First-principles data

| Crystal | Symmetry | System | Functional | Remark | Result |
|---|---|---|---|---|---|
| amorphous InGaZnO4 (cooled at 3 K/ps) | - | O atom (bonded to 1 In, 1 Ga and 1 Zn; 3.15 Å from the defect) at interstitial H (charge -1; as H on metal; nearest metals Zn at 1.7 Å, Ga at 1.8 Å, Ga at 3.0 Å, Zn at 3.3 Å and Ga at 3.3 Å) | DFT-r2SCAN | not checked against measurements; a learned potential made the glass; usually not the lowest form at this charge; includes a lasting rearrangement of the glass; without the cell's charged background, about 0.2 eV higher per unit of positive charge; with the core hole its sign may differ | O 1s XPS binding energy shift (initial-state approximation) referenced to the mean of all O sites in the defect-free film -0.28 eV; ΔE_B(O 1s, initial state) with respect to the same site in the defect-free cell 0.08 eV |
| Zn(NH3)5²⁺ (aq) | - | five-coordinate TBP, S = 0 | B3LYP-D4/C-PCM with no outer waters | - | shortest bond length from Zn to ammonia 2.102 Å; longest bond length from Zn to ammonia 2.232 Å |
| hydroxylated α-Al2O3(0001) with a bridging OH density of 15.3 nm⁻² | - | band of the bend of CH bonded to two C (mixed with the skeletal bend at CH bonded to two C and Hf; the 4th highest in wavenumber of 7 such; one mode per cell) at the reacting site after the step O-H* + Hf(MeCp)2Me(OMe) → O-Hf(MeCp)2(OMe)* + CH4, computational cell 1.4 nm² in area | rev-vdW-DF2 | such values missed their lab check in r2SCAN+rVV10; the product may have lower forms | band position (harmonic approximation) 931 cm-1 |
| amorphous Zr2Al2O7 | - | one H2O molecule, at one cell's lowest site, centred 2.06 Å from the nearest atom of the undisturbed glass, closest contact H to O 1.32 Å | PBE0-D3(BJ) on r²SCAN+rVV10 geometries | not checked against measurements; a learned potential made the glass; bonds of the glass change; for the intact gas, which may also react with the glass | E(host + dissolved gas) − E(host) − E(free gas) -0.69 eV |
| wz-GaN:Mg,Ta with 16.7% Mg and 8.33% Ta as percentages of all cation sites | - | zero pressure, one Ga36Mg8Ta4N48 SQS, single-domain state | r²SCAN+rVV10 | not checked against measurements | elastic stiffness coefficient c11 (Voigt notation) 309 GPa; elastic stiffness coefficient c12 (Voigt notation) 128 GPa; elastic stiffness coefficient c13 (Voigt notation) 103 GPa; elastic stiffness coefficient c33 (Voigt notation) 312 GPa; elastic stiffness coefficient c44 (Voigt notation) 83 GPa |
| formation of cyclo[CH2CH2CH2CHCH]* and H* from cyclo[CH2CH2CH2CH2CH]* on the Rh(211) facet | - | - | harmonic transition-state theory on optB88-vdW//rev-vdW-DF2 | the same calculation in rev-vdW-DF2 missed its lab check on barriers | decadic logarithm of the forward rate coefficient in s⁻¹ at 200 °C 12.9; decadic logarithm of the forward rate coefficient in s⁻¹ at 300 °C 12.9; decadic logarithm of the forward rate coefficient in s⁻¹ at 400 °C 13.0; log10(k_rev/s⁻¹) at 300 °C, per site at unit coverages 7.2 |
| Ta⁻ production from gas-phase TaI by electron attachment with I atom loss | - | - | r²SCAN-D4//ωB97X-D3(BJ) | not checked against measurements; includes a large, rough spin-orbit shift; a ground state's spin is unsure; an atom's spin-orbit lowering may be too small | thermodynamic threshold energy at 0 K 2.73 eV |
| (101)-oriented α-cristobalite SiO2 with a single-silanol surface concentration of 4.9 × 10¹⁴ cm⁻² | - | C atom (bonded to 2 H, O and C; one of 5 alike) of intact adsorbed Nb(OEt)5, surface concentration Γ = 0.61 nm⁻² | HSE06 ΔSCF on r²SCAN+rVV10 geometries | its lab check passed, but had no case like this | C 1s BE (vs. E_vac of the adsorbate-free surface, one-point calibration to experiment) 291.53 eV |
| Al3Ta thermal ALD (TaBr5/purge/Al(N(CH3)2)3/purge/H2/purge) on the Al-terminated (110) surface of Al3Ta | - | doses: 10 Pa for 2 s then 100 Pa for 10 s then 100 Pa for 10 s, with 5 s purges | a mean-field microkinetic model on r²SCAN+rVV10//rev-vdW-DF2 (worse than guessing on published processes) | this model missed its lab check; saturation is unsure, as dense layers rebuild the surface; no growth of Al3Ta, with solid TaN favoured; that may be false, as this functional puts deposition too far uphill; the amount may depend on the film's assumed reach; the co-reactant alone keeps depositing its own metal | net Al GPC at 300 °C -1.1 atoms/nm²; net Ta GPC at 300 °C 0.00 atoms/nm² |
| diamond cubic Si | - | Ir substitutional (Ir_{Si}), neutral charge state, 1 unpaired electron, defect concentration 1 × 10²⁰ cm⁻³ | r²SCAN + T-matrix and Boltzmann transport | this method missed its lab check; leaves out scattering by the defect's spin or reorientation; rough, as its electronic state depends on the k-points | lattice thermal conductivity κ_L at 300 K for a boundary mean free path of 20 nm 12.2 W/mK; lattice thermal conductivity κ_L at 300 K for a boundary mean free path of 100 nm 21.1 W/mK; lattice thermal conductivity κ_L at 300 K for a boundary mean free path of 1000 nm 28.2 W/mK |
| 5-layer stack of BN in Ab Bc Ca Ab Ba stacking | - | site letters run upward through the stack, cations lowercase and anions uppercase | rev-vdW-DF2 | not checked against measurements | calculated VBM–CBM gap 3.9 eV |
| gas-phase reaction NbCl5 + H2O2 → Nb(OOH)Cl4 + HCl | - | - | ωB97M-V//ωB97X-D3(BJ) | this method missed its lab check on activation energies | activation enthalpy ΔH‡ at 298 K for the singlet pathway from isolated reactants 14.3 kJ/mol |
| rock-salt TaC Σ3 (55-1)/(117)[1-10] asymmetric tilt grain boundary | - | - | DFT-r2SCAN | not checked against measurements | single-crystal cleavage work parallel to the boundary planes 5.83 J/m^2 |
| the gas-phase reaction WO2 → WO + O | - | - | PBE0-D3(BJ) | not checked against measurements; spin-orbit coupling is treated only roughly; a ground state's spin is unsure | ΔH_r(T = 298 K) 651.3 kJ/mol; entropy of reaction at 298 K and 1 bar 123 J/(mol K) |
| HfO2 in the polar orthorhombic Pca2_1 phase | - | (111) film under +3% biaxial strain, lowest of the unconstrained polarization-reversal paths found, 32 f.u. reversed | DFT-r2SCAN | not checked against measurements | ferroelectric switching barrier 30.3 meV per formula unit |
| amorphous indium-zinc oxide (1:5 In:Zn) | - | O atom (bonded to 4 Zn; 3.52 Å from the defect) at interstitial H (charge -1; as a hydroxyl; nearest metals Zn at 2.4 Å, Zn at 2.4 Å, Zn at 2.6 Å, Zn at 2.8 Å and Zn at 2.9 Å) | HSE06 on r²SCAN geometries | such values missed their lab check; a learned potential made the glass; it may ionize in a larger cell; metals trap two of the electrons, and in HSE06 such forms are almost never as stable as charge +1; includes a lasting rearrangement of the glass | electric quadrupole coupling constant C_Q of the O-17 nucleus 0.84 MHz |
| gas-phase reaction PMe2(OiPr) → PMe2 + OiPr | - | - | r²SCAN-D4//PBE0-D3(BJ) | not checked against measurements | reaction enthalpy for bond cleavage at 298 K 330.3 kJ/mol |
| Si-terminated Mo3Si(110) surface with one Si atom at 3.2 Å depth replaced by Ti | - | - | rev-vdW-DF2 | - | vertical offset of Ti above the highest atoms of the clean substrate -3.18 angstrom; Ti offset from the lattice site 0.06 angstrom; minimum Ti–Mo interatomic distance 2.67 angstrom; net Bader charge of Ti 1.06 e; maximal displacement magnitude among host atoms 0.10 angstrom |
| reaction Al(CH3CH(CH2)CH3)(Cp)* → Al(Cp)* + CH3CH(CH2)CH3* on Al-terminated RuAl(100) | - | - | harmonic transition-state theory on r²SCAN+rVV10//rev-vdW-DF2 | the same calculation in rev-vdW-DF2 missed its lab check on barriers; the saddle has no imaginary mode on a rigid slab | decadic logarithm of the forward rate coefficient in s⁻¹ at 200 °C 5.0; decadic logarithm of the forward rate coefficient in s⁻¹ at 300 °C 6.5; decadic logarithm of the forward rate coefficient in s⁻¹ at 400 °C 7.6; log10(k_rev/s⁻¹) at 300 °C, per site at unit coverages 10.3 |
| Mg3Pd | P63/mmc | r2SCAN structure | r²SCAN with spin–orbit coupling + Boltzmann transport with a constant mean free path | the same calculation in r2SCAN missed its lab check; a component's sign depends on the scattering that is assumed | low-field ordinary Hall constant at 295 K for a field applied along the a direction (positive if hole-like) -0.445 ×10⁻¹⁰ m³/C; low-field ordinary R_H (295 K, H ∥ c) 0.745 ×10⁻¹⁰ m³/C; ordinary R_H at 295 K (low-field limit, directional average, negative if electron-like) -0.048 ×10⁻¹⁰ m³/C |
| ZnSe | F-43m | coherent twin boundary on (111), a rotation twin, under 3% compressive strain along the plane's normal, counting the work against that constant stress | PBEsol on r²SCAN geometries | not checked against measurements | fault energy per unit area 14.2 mJ/m² |
| H_i defect in amorphous In-Ga-Zn oxide, cation ratio In:Ga:Zn = 4:2:3 | - | electron chemical potential at the CBM, ½H2 as the reservoir | DFT-r2SCAN | a learned potential made the glass; not checked against measurements | std. dev. of formation energy over sites, q = +1 0.17 eV; RMS deviation of the formation energy from its site average (q = -1, q = -1 limited to hydride configurations) 0.42 eV |
| H-free amorphous silicon oxycarbide with 9 at.% C (Si42C10O64 model) | - | one Ar atom, lowest-energy site in one cell, centered 3.45 Å from the nearest atom of the pristine glass, shortest contact Ar–O 3.45 Å | r²SCAN on r²SCAN+rVV10 geometries | not checked against measurements; the glass is a bond-switching model | E(host + dissolved gas) − E(host) − E(free gas) -0.09 eV |
| [Ge(C4H4O6)(OH)2(H2O)] in water | - | trigonal bipyramidal, singlet, ligand bound by 1 alcohol O and 1 carboxyl O, protonated at alcohol O and carboxyl O; ligand, in any protonation state: L-tartrate | B3LYP-D4/C-PCM with no outer waters | - | highest harmonic frequency 3788 cm-1 |